Computed values

Hf2MgO5 (#63) by TPSS (remark: doubtful) → directionally averaged hole effective mass (harmonic mean) 1.043 m₀